First-principles data

| formula | space group | system | functional | remark | result |
|---|---|---|---|---|---|
| indium gallium zinc oxide InGaZnO$_4$ | P2/m | O$_{i}$-Al$_{Ga}$, ordered cations, spin moment of 1 μB in the +1 charge state and 0 μB in the 0 charge state | DD-r2SCAN | - | configuration-coordinate difference ΔQ between the q = +1 and q = 0 equilibrium geometries 3.07 amu^½ Å; maximum displacement of any atom between the q = +1 and q = 0 geometries 0.14 angstrom |
| alpha-quartz SiO2 | P3221 | C on O's site next to P on Si's site, net spin 2 μB at charge +1 and 1 μB at charge 0 | DD-r2SCAN | - | configuration-coordinate difference ΔQ between the q = +1 and q = 0 equilibrium geometries 1.74 amu^½ Å; maximum displacement of any atom between the q = +1 and q = 0 geometries 0.20 angstrom |
| BN | F-43m | B on N's site, net spin 0 μB at charge +2 and 1 μB at charge +1 | HSE06 hybrid DFT | the spin is unsure | configuration-coordinate difference ΔQ between the q = +2 and q = +1 equilibrium geometries 0.91 amu^½ Å; maximum displacement of any atom between the q = +2 and q = +1 geometries 0.21 angstrom |
| monoclinic HfO$_2$ | - | N$_{i}$-Ti$_{Hf}$, net spin moment: 1 μB for charge 0, 0 μB for charge -1 | DD-r2SCAN | one charge is never the lowest (negative U) | configuration-coordinate difference ΔQ between the q = 0 and q = -1 equilibrium geometries 3.32 amu^½ Å; maximum displacement of any atom between the q = 0 and q = -1 geometries 0.28 angstrom |
| beta-Si$_3$N$_4$ | - | H$_{i}$-Al$_{Si}$, net spin moment: 1 μB for charge -1, 0 μB for charge -2 | HISS | one charge is never the lowest (negative U); it has rearranged away from the named sites; the pair isn't bound at some charges | configuration-coordinate difference ΔQ between the q = -1 and q = -2 equilibrium geometries 2.89 amu^½ Å; maximum displacement of any atom between the q = -1 and q = -2 geometries 0.80 angstrom |
| 2H-WS$_2$ | - | C$_{S}$, net spin moment: 0 μB for charge 0, 1 μB for charge -1 | HISS | - | configuration-coordinate difference ΔQ between the q = 0 and q = -1 equilibrium geometries 1.00 amu^½ Å; maximum displacement of any atom between the q = 0 and q = -1 geometries 0.12 angstrom |
| β-Ga$_2$O$_3$ | - | V$_{O}$-C$_{O}$, on O bonded to 3 Ga at 1.91 Å on average and O bonded to 4 Ga at 2.01 Å on average, magnetization 0 μB per cell at charge 0 and 1 μB per cell at charge -1 | r2SCAN meta-GGA | one charge is never the lowest (negative U) | configuration-coordinate difference ΔQ between the q = 0 and q = -1 equilibrium geometries 10.00 amu^½ Å; maximum displacement of any atom between the q = 0 and q = -1 geometries 1.13 angstrom |
| wurtzite ZnO | - | H$_{i}$-Sn$_{Zn}$, spin state with total moment 0 μB for defect charge +3 and 1 μB for defect charge +2, metastable form of the defect at charge +3 | HISS | one charge is never the lowest (negative U); the pair isn't bound at some charges | configuration-coordinate difference ΔQ between the q = +3 and q = +2 equilibrium geometries 6.59 amu^½ Å; maximum displacement of any atom between the q = +3 and q = +2 geometries 1.41 angstrom |
| anatase TiO$_2$ | I4$_1$/amd | V$_{Ti}$, spin state with total moment 1 μB for defect charge -1 and 0 μB for defect charge -2, metastable form of the defect at charge -1 | r2SCAN meta-GGA | one charge is never the lowest (negative U) | configuration-coordinate difference ΔQ between the q = -1 and q = -2 equilibrium geometries 4.20 amu^½ Å; maximum displacement of any atom between the q = -1 and q = -2 geometries 0.57 angstrom |
| alpha-GaN | - | As$_{N}$-As$_{N}$, net spin moment: 0 μB for charge +2, 1 μB for charge +1 | r2SCAN meta-GGA | - | configuration-coordinate difference ΔQ between the q = +2 and q = +1 equilibrium geometries 3.90 amu^½ Å; maximum displacement of any atom between the q = +2 and q = +1 geometries 0.25 angstrom |
| O interstitial near the amorphous HfO$_2$/amorphous SiO$_2$ interface | - | 5.3 Å from interface 1 in a-HfO$_2$, bonded to 2 O for q = +2 and to 3 Hf for q = -2 | HSE06 hybrid DFT | one site in one model; a metastable level; this method missed its lab check; includes rebonding | configuration-coordinate difference ΔQ between the +2 and +1 charge states 19.9 amu^½ Å |
| zinc-blende SiGe | F-43m | P on Si's site next to a vacancy of Si, an ordered alloy, net spin 1 μB at charge -2 and 0 μB at charge -3 | HSE06 hybrid DFT | the same atoms are lower as another defect | configuration-coordinate difference ΔQ between the q = -2 and q = -3 equilibrium geometries 2.61 amu^½ Å; maximum displacement of any atom between the q = -2 and q = -3 geometries 0.12 angstrom |